{"compound": "BaAu₂GaAl", "space_group": "P4/nmm, no. 129", "method": "MACE-MPA-0 (machine-learned potential)", "remark": "without LO-TO splitting", "highest optical phonon frequency at Γ [1/cm]": 230}
{"compound": "vanadium(II) oxide(100) surface", "space_group": "P4/nmm, no. 129", "system": "7.0 Å slab", "method": "DFT-LDA", "D(E) averaged from about 0.2 eV below to about 0.2 eV above EF [states/eV per atom]": 0.843}
{"compound": "K2W2O7", "space_group": "P21/c", "system": "(010) surface, 13.7 Å film", "method": "r2SCAN meta-GGA", "specific surface energy [J m⁻²]": 0.22}
{"compound": "CoIn₂(010) surface", "space_group": "Fddd, no. 70", "system": "9.4 Å slab", "method": "GGA-PBEsol", "average nearest-neighbor distance [Å]": 2.526, "vertical distance between the film's topmost and bottommost nuclei [Å]": 8.521, "shortest interatomic contact [Å]": 2.352}
{"compound": "MgCu₃Zn₂(10-10) surface", "space_group": "P6₃/mmc, no. 194", "system": "3.6 Å slab", "method": "HSE03", "calculated VBM–CBM gap [eV]": 0.00}
{"compound": "nickel", "system": "Nb_{Ni} defect, site fraction 1/27", "method": "GGA-PBEsol", "D(E) averaged from about 0.4 eV below to about 0.4 eV above EF [states/eV per atom]": 1.448, "spin polarisation near the Fermi level [%]": -52.01, "maximum atom-resolved spin moment [μ_B]": 0.615}
{"compound": "Y3Pd2Zn", "space_group": "P4/mmm", "system": "Li substituting for Pd, 1 in 8", "method": "MACE-MPA-0 (machine-learned potential)", "energy of substitution [eV]": 1.77}
{"compound": "KGdTe4", "space_group": "P4/nbm", "system": "(100) surface, 6.7 Å film", "method": "HSE12s", "maximum atom-resolved spin moment [μ_B]": 7.111}
{"compound": "InGa2AlAs4", "space_group": "I-4", "system": "neutral Ga-on-Al antisite, 32-atom cell, from the pure elements", "method": "DFT-LDA", "remark": "doubtful: it includes the strain energy of another functional's geometry", "E_f [eV]": 0.35}
{"compound": "Pt3Au2Cu4", "space_group": "C2/m", "method": "r2SCAN meta-GGA", "D(E) averaged from about 0.4 eV below to about 0.4 eV above EF [states/eV per atom]": 0.445}
{"compound": "Hf₃Ti₄N₇", "space_group": "I4mm, no. 107", "system": "C_{N} defect (site 1 of 7), 14.3% C substitution", "method": "rev-vdW-DF2", "D(E) averaged from about 0.4 eV below to about 0.4 eV above EF [states/eV per atom]": 0.349}
{"compound": "NbSn2", "space_group": "I4/mmm", "system": "(100) surface, 9.1 Å film", "method": "GGA-PBEsol", "workfunction [eV]": 4.36}